{"formula": "Si(110), with one H on each top Si atom", "case": "etch step Br2(g) → Br (held as an anion, near the surface but with no covalent bond to it) + Br (on a further Si and its neighbour Si), with the surface's Si-Si parted (the first reaction of Br2 near the Si-Si chain bond of (*Si)(*SiH)2SiBr), 1.25 nm² cell", "xc": "r²SCAN+rVV10", "change in the cell's outward dipole (at the transition state, from the surface before the step) [e Å]": -0.76, "Hirshfeld charge of the reacting Si atom (at the transition state) [e]": 0.08, "change in the cell's outward dipole (with the products adsorbed, from the surface before the step) [e Å]": -0.84}